Computed values

dissociation of Ta(NH3)F3* into Ta(NH3)F2* and F* on N-terminated ε-TaN(10-11) by optB88-vdW//rev-vdW-DF2 (remark: this method puts whole depositions too far uphill) → energy change of the surface reaction, each species adsorbed on its own -0.71 eV
reaction CH2C* → CH2* + C* on Sc/Si-terminated ScSi(010) (axes c < a < b) by optB88-vdW//rev-vdW-DF2 (remark: not checked against measurements; the program warned about an electronic state) → energy change of the surface reaction, each species adsorbed on its own 0.95 eV
the reaction Al(C2H5)2F* → Al(C2H5)F* + C2H5* on Al/Rh-terminated RhAl(110) by optB88-vdW//rev-vdW-DF2 (remark: this method puts whole depositions too far uphill) → energy change of the surface reaction, each species adsorbed on its own -0.11 eV
the reaction CH3N* → CH3* + N* on Hf/N-terminated HfN(100) by optB88-vdW//rev-vdW-DF2 (remark: not checked against measurements; the program warned about an electronic state) → energy change of the surface reaction, each species adsorbed on its own 0.38 eV
pristine Cu(111), reaction Mo(cht)(CO)3 → C10H7MoO3* + H* (by C-H scission; Mo(cht)(CO)3 = tricarbonyl(cycloheptatriene)molybdenum), 0.88 nm² supercell by optB88-vdW//r²SCAN+rVV10 (remark: not checked against measurements) → reaction energy to the adsorbed products, relative to the separated reactants -0.57 eV
the reaction Al(CH3CH(CH2)CH3)3I* + Cu* → Al(CH3CH(CH2)CH3)2I* + Cu(CH3CH(CH2)CH3)* on Al-terminated θ-CuAl2(001) by optB88-vdW//rev-vdW-DF2 (remark: this method puts whole depositions too far uphill; the surface itself rearranges) → energy change of the surface reaction, each species adsorbed on its own -0.26 eV
otherwise clean Si(001)-2×1 with its in-plane lattice constant strained by +1.5%, reaction H* + H* → H2(g) (recombinative desorption) at the two atoms of one dimer (Si-H and Si-H), 2.44 nm² surface cell by rev-vdW-DF2//r²SCAN+rVV10 (remark: not checked against measurements) → reaction energy including product desorption 1.85 eV, pre-desorption reaction energy (to adsorbed products) 1.79 eV, desorption energy of the gaseous product 0.06 eV
α-cristobalite SiO2(101) with 4.9 NH2 per nm², reaction aniline → NHPh* + H* (by N-H scission, opening one of the surface's Si-O bonds), 1.63 nm² cell by optB88-vdW//r²SCAN+rVV10 (remark: not checked against measurements; the slab has a lower form; the surface is metastable, as it has a lower form) → reaction energy to the adsorbed products, relative to the separated reactants 0.70 eV
the reaction HCN* → CH* + N* on Si-terminated tetragonal WSi2(112) by r²SCAN+rVV10//rev-vdW-DF2 (remark: not checked against measurements; the surface itself rearranges) → energy change of the surface reaction, each species adsorbed on its own -1.05 eV
the reaction MoO(OH)* → MoO* + OH* on Si-terminated Mo5Si3(110) by optB88-vdW//rev-vdW-DF2 (remark: this method puts whole depositions too far uphill) → energy change of the surface reaction, each species adsorbed on its own 0.20 eV
elementary step *SiH2OC(CH3)(CHC(CH3)(O)) → *SiHOC(CH3)(CHC(CH3)(O)) + *H on the Si termination of IrSi(011) (cell axes b < a < c) by optB88-vdW//rev-vdW-DF2 (remark: not checked against measurements) → energy change of the surface reaction, each species adsorbed on its own -0.16 eV
β-Si3N4(0001) with 6.0 NH2 and 6.0 NH per nm², reaction N-SiH2Cl* + N2H4 → N-SiH2(NHNH2)* + HCl (co-reactant's ligand exchange; following N-H* + SiH2Cl2 → N-SiH2Cl* + HCl; the grafted Si is bonded to one NH of the surface), 1.50 nm² cell by rev-vdW-DF2//r²SCAN+rVV10 (remark: not checked against measurements; other bonds change too) → E(separated products) − E(separated reactants) 0.47 eV, pre-desorption reaction energy, from separated reactants to adsorbed products -0.53 eV, desorption energy of the gaseous product 0.99 eV
reaction Mo((CH3)3CN)2(CH3)Cl* + H* → Mo((CH3)3CN)2Cl* + CH4* on Mo(110) by RPBE//rev-vdW-DF2 (remark: this method puts whole depositions too far uphill; a ligand is bound by another atom than usual) → energy change of the surface reaction, each species adsorbed on its own -0.38 eV
reaction SiH2SiH2* → 2 SiH2* on Si-terminated hexagonal MoSi2(10-11) by r²SCAN+rVV10//rev-vdW-DF2 (remark: not checked against measurements) → energy change of the surface reaction, each species adsorbed on its own -0.27 eV
the reaction Ru(acac)2* + O* → Ru(acac)* + CH3C(O)2CHC(CH3)O* on Ru(10-15), acac: acetylacetonate by rev-vdW-DF2 (remark: this method puts whole depositions too far uphill) → energy change of the surface reaction, each species adsorbed on its own 0.35 eV
Cu2O(100) surface bearing 5.6 bridging OH groups per nm², representing the native oxide of copper, reaction O-H* + Ti(NMe2)4 → O-Ti(NMe2)3* + HNMe2 (Ti(NMe2)4 = tetrakis(dimethylamido)titanium), 1.43 nm² supercell by optB88-vdW//r²SCAN+rVV10 (remark: not checked against measurements) → reaction energy to the adsorbed products, relative to the separated reactants -1.67 eV, E(separated products) − E(separated reactants) -1.62 eV, desorption energy of the gaseous by-product 0.06 eV
dissociation of adsorbed Al(CH3)F into adsorbed Al(CH3) and F on Rh(111) by RPBE//rev-vdW-DF2 (remark: this method puts whole depositions too far uphill) → energy change of the surface reaction, each species adsorbed on its own 1.27 eV
the reaction CHCCCHC* → CHCC* + CHC* on Si-terminated C49-TiSi2(021) (axes a < c < b) by r²SCAN+rVV10//rev-vdW-DF2 (remark: not checked against measurements; the surface itself rearranges) → energy change of the surface reaction, each species adsorbed on its own 0.20 eV
the reaction Mo(NH2)Br* → Mo(NH2)* + Br* on Mo/N-terminated β-Mo2N(001) by RPBE//rev-vdW-DF2 (remark: this method puts whole depositions too far uphill; the program warned about an electronic state) → energy change of the surface reaction, each species adsorbed on its own 0.69 eV
the reaction WH* + H* → W* + H2* on W(110) by r²SCAN+rVV10//rev-vdW-DF2 (remark: this method puts whole depositions too far uphill) → energy change of the surface reaction, each species adsorbed on its own 0.85 eV
bare TiN(100) surface, reaction [C6H6N]* + SiH2I2 → I* + [C6H6N]SiH2I* at a full inhibitor layer of aniline (bound by aniline → C6H6N* + ½ H2; 4.5 per nm²), less one molecule per cell,, 1.78 nm² supercell by optB88-vdW//r²SCAN+rVV10 (remark: not checked against measurements; a product has no bond to the surface, and might desorb; other bonds change too) → reaction energy to the adsorbed products, relative to the separated reactants -0.58 eV
fluorinated rutile GeO2(110) surface with 5.6 terminal and 5.6 bridging F atoms per nm², etch step *GeF + *O + HF(g) + H2O(g) → *GeF-F + *O-H + H2O(g) (HF splitting its H-F bond over GeF and O, with H2O as the proton's relay), 1.07 nm² surface cell by ωB97M-V//r²SCAN+rVV10 (remark: not checked against measurements; other bonds change too; sensitive to the slab's thickness) → energy of reaction between the separated reactants and the separated products 1.11 eV, energy of the adsorbed product state with respect to the separated reactants 1.03 eV, product desorption energy 0.08 eV
H* + TaF2* → HF* + TaF* on Si-terminated TaSi2(10-12) by optB88-vdW//rev-vdW-DF2 (remark: this method puts whole depositions too far uphill) → energy change of the surface reaction, each species adsorbed on its own 1.27 eV
non-crystalline ZrSiO4, reaction Zr-O + H2O → Zr-OH + H-O of one molecule with one Zr-O bond, one typical bond, r(Zr–O) = 1.99 Å, CN(attacked Zr) = 8 O, CN(leaving O) = 1 Si + 1 Zr, θ at O = 160° relative to the bond by r²SCAN+rVV10 (remark: this method missed its lab check on reaction energies; a learned potential made the glass; other bonds change too; the search is unsure in glasses with a metal; the attacked bond doesn't fully break) → reaction energy relative to the gas-phase molecule and the pristine glass (negative = exothermic) 0.78 eV
amorphous Al2O3 film surface with an areal OH density of 7.2/nm², reaction [C5H9O2]* + MoO2Cl2 → Cl* + [C5H9O2]MoO2Cl at a full inhibitor layer of pivalic acid (bound by tBuCOOH + OH* → C5H9O2* + H2O; 3.6 per nm²), less one molecule per cell,, 1.11 nm² supercell by HSE06-D3(BJ)//r²SCAN+rVV10 (remark: not checked against measurements; one patch of a glass that a learned potential made; the slab has a lower form) → E(separated products) − E(separated reactants) 1.18 eV
clean p(2×2)-reconstructed Ge(100) surface with asymmetric dimers, reaction SiH2Cl2 → SiH2Cl* + Cl*, 1.28 nm² supercell by r²SCAN+rVV10 (remark: not checked against measurements) → reaction energy to the adsorbed products, relative to the separated reactants -1.39 eV
the reaction Ti(CH3)2(Cp)* → Ti(CH3)(Cp)* + CH3* on Al-terminated Al3Ti(110) by optB88-vdW//rev-vdW-DF2 (remark: this method puts whole depositions too far uphill) → energy change of the surface reaction, each species adsorbed on its own -0.08 eV
the reaction Rh(Me-amd)(CO)2* → Rh(CO)2* + Me-amd* on Si-terminated MnP-type RhSi(011) (axes b < a < c), Me-amd: N,N'-dimethylacetamidinate by optB88-vdW//rev-vdW-DF2 (remark: this method puts whole depositions too far uphill) → energy change of the surface reaction, each species adsorbed on its own -0.73 eV
CHNCH* → HCN* + CH* on Al/Ir-terminated IrAl(110) by optB88-vdW//rev-vdW-DF2 (remark: not checked against measurements) → energy change of the surface reaction, each species adsorbed on its own 0.58 eV
OH-covered a-Ta2O5 with 4.7 OH nm⁻², reaction O-H* + AlMe2Cl → O-AlMeCl* + CH4 (first ligand exchange), 1.27 nm² surface cell by HSE06-D3(BJ)//r²SCAN+rVV10 (remark: not checked against measurements; one patch of a glass that a learned potential made) → E(separated products) − E(separated reactants) -3.04 eV, reaction energy ΔE, separated reactants → separated products, at the most favorable site found -3.46 eV, pre-desorption reaction energy, from separated reactants to adsorbed products -2.32 eV
the reaction cyclo[CH(Si)CHCHCHCH]* → (Cp)* + Si* on Co/Si-terminated CoSi(100) by r²SCAN+rVV10//rev-vdW-DF2 (remark: not checked against measurements; the slab's lower magnetic state isn't used) → energy change of the surface reaction, each species adsorbed on its own 0.06 eV
hydrogen-covered silicon (001)-2×1 surface with a single carbon atom in the nearest like top-layer site without a bond to the reaction site, reaction H* + H* → H2(g) (recombinative desorption) at neighbouring atoms of two dimers in one row (Si-H and Si-H), 2.36 nm² surface cell by rev-vdW-DF2//r²SCAN+rVV10 (remark: not checked against measurements) → reaction energy including product desorption 2.22 eV, pre-desorption reaction energy (to adsorbed products) 2.13 eV, desorption energy of the gaseous product 0.08 eV